formula & symmetry & case & theory & result \\
\hline
Rb2CdSnTe4 & I-42m & neutral Sn vacancy & r2SCAN+rVV10 & net moment change per monovacancy (ΔM_vac) 0.00 μ_B \\
GeTe2 & P-3m1 & - & r2SCAN+rVV10 & theoretical density 6.67 g/cm³; signed distance to the hull of all other phases (positive above) 97 meV/atom; cohesive energy of the solid 2.95 eV atom⁻¹; DOS at the Fermi level 0.51 per eV per atom \\